At the LDA on r²SCAN+rVV10 geometries level, a free-standing (001) slab of monoclinic (P21/c) ZrO2 with 6 cation layers (2×1 cell, bare, 2 Nd_Zr + 1 V_O per 54 Å² cell, dopants in the second cation layer) (remark: not checked against measurements; includes a lasting rearrangement of the host) shows an energy of solution of Nd from hexagonal Nd2O3, releasing monoclinic ZrO2 of -0.298 eV per Nd and a doping-induced change in the vacuum level difference (dopant-side surface minus opposite surface) of -0.46 eV.
At the r²SCAN+rVV10 level, a C atom (bonded to 2 H, O and C; one of 4 alike) of intact adsorbed Si(OEt)4 on bare monoclinic ZrO2(-111) (coverage 0.75 per nm²) shows a r(C-H) of 1.09 angstrom, a r(C-O) of 1.44 angstrom, a bonded C–C distance of 1.51 angstrom and a vertical offset Δz from the highest non-H atom of the pre-adsorption surface of 2.2 angstrom.